First-principles data

In_6 cluster on the bare buckled-dimer Si(100) surface in its p(2×2) cell, lowest-energy structure found, unreacted with the surface | rev-vdW-DF2 (remark: the same calculation in r2SCAN+rVV10 missed its lab check; the flat form isn't level) | energy gain per atom on clustering of isolated adatoms (positive if clustering is favorable): 0.23 eV | detachment energy of one atom to an isolated adatom: 0.19 eV | mean adsorption energy per atom relative to free atoms (positive = exothermic): 2.82 eV | splitting energy into 4-atom + 2-atom adsorbed clusters: 0.59 eV | splitting energy into 3-atom + 3-atom adsorbed clusters: 0.08 eV
Mn at the symmetric Σ9 (221)[1-10] tilt GB in Mo (bcc), solute coverage 1.12 atoms/nm² | RPBE (remark: the same calculation in r2SCAN missed its lab check) | segregation energy at the most stable site, relative to the most stable site in bulk Mo (negative = bound): -1.11 eV
Ge (germanium) (Fd-3m), ordered alloy with Si on 1 of 16 Ge sites, Ge15Si (R3m), uncharged cell, stretched in the [111] direction with all other strains free to relax | RPBE | true stress in tension at 15% strain: 11.2 GPa | true stress in tension at 17.5% strain: 11.3 GPa | true stress in tension at 18.8% strain: 11.1 GPa | true stress in tension at 20% strain: 10.6 GPa
elementary step AlH(CH3)2* → AlH(CH3)* + CH3* on the Al/Ir termination of IrAl(110) in the presence of 15.6 preadsorbed Ir atoms/nm², periodic surface cell of 1.02 square nanometres | r2SCAN+rVV10//rev-vdW-DF2 (remark: the same calculation in rev-vdW-DF2 missed its lab check on clean surfaces' barriers; the clean surface was searched harder than the layer; the clean surface's value is doubtful; further bonds break past the saddle) | ΔEa,app (covered − clean), with gas-phase reference states: -0.43 eV
HfZrO4 (Pc), Ga on Hf's site next to interstitial H, polar orthorhombic phase, Hf and Zr in alternate (001) planes, charge -1, spin 1/2, about C1 symmetry, nucleus: Zr with 7 O at 2.03 to 2.28 Å, 3.28 Å from the atom with the most spin | DD-PBE0 on HSE06 geometries (remark: this charge is never the stable one) | e²qQ/h (⁹¹Zr): -23.3 MHz | Voronoi atomic spin population ρ: 0.004 electrons
TiN (titanium(III) nitride) (Fm-3m), free-standing 1.06 nm thick (100) film, 5-atomic-layer slab, ordered N adsorption on the top side at a coverage of 5.6 × 10¹⁴ atoms/cm² | r2SCAN (remark: this method missed its lab check on elements' work functions; the adsorbed layer is unstable against desorbing as molecules) | mean work function φ (upper and lower surfaces): 3.64 eV
a 3-atom Pd cluster on bare cubic TaN(100), distorted, lowest flat-lying form | PBEsol (remark: a soft, vacancy-free slab, unlike the real crystal) | shortest Pd-Pd distance in the cluster: 2.64 Å | shortest distance to a surface N atom: 2.13 Å | overall charge state of the cluster from Bader charge analysis: -0.94 e | cluster net spin magnetic moment from Hirshfeld analysis: 0.0 μ_B | cluster–substrate binding energy excluding the relaxation of the detached cluster (positive = bound): 7.25 eV
the reaction Ti(N(CH3)2)Cl2* → Ti(N(CH3)2)Cl* + Cl* on Si/Ti-terminated C54-TiSi2(131) (axes a < b < c) | harmonic transition-state theory on rev-vdW-DF2 (remark: this method missed its lab check on barriers) | log10 of the forward rate coefficient in s⁻¹ at 200 °C: 3.8 | log10 of the forward rate coefficient in s⁻¹ at 300 °C: 5.5 | log10 of the forward rate coefficient in s⁻¹ at 400 °C: 6.6 | 300 °C reverse rate constant per site at unit coverages, log10(k/s⁻¹): 5.0
Ge (Fd-3m) doped with 0.781 at.% substitutional Zn (3.4×10²⁰ cm⁻³), periodic neutral impurities, r2SCAN lattice of the undoped host, spin-orbit coupling neglected, conduction band minimum taken at the L point | r2SCAN (remark: not checked against measurements) | root-mean-square matrix element for hole scattering by dopants, multiplied by the cell volume, at wavevector transfer 0.48 Å⁻¹ and 0.28 eV from the band edge: 110 eV Å³
O vacancy with 2 N in place of 2 O beside it near the interface of amorphous HfO2 on amorphous SiO2, 0.3 Å into the a-HfO2 from interface 1 | HISS (remark: one site in one model; a lower structure may be missing; includes a wider rearrangement of the stack; not checked against measurements) | energy of the passivating reaction with atom exchange against N2 and O2 molecules (negative when exothermic), Fermi level mid-gap in amorphous HfO2: 6.68 eV
bare WC(0001), ending in W, ordered monolayer of the phosphonic acid C10H6F17O3P (R-PO(OH)2 → RPO3H* + ½ H2, R = 1H,1H,2H,2H-perfluorodecyl) | r2SCAN+rVV10 on rev-vdW-DF2 geometries (remark: not checked against measurements; a small difference, which magnifies errors) | reaction energy per additional molecule as coverage goes from 2.28 to 2.73 nm⁻² (negative if favourable): -3.6 eV | reaction energy per additional molecule as coverage goes from 2.73 to 3.42 nm⁻² (negative if favourable): -4.4 eV
molybdenite (moly disulfide) (P63/mmc), H–Nb complex (H_{i}–Nb_{Mo}), 2H polytype, at the measured lattice, charge 0, atom: Nb with 6 S at 2.42 to 2.46 Å, part of the defect | r2SCAN | Nb Bader charge q (ground state): 1.61 e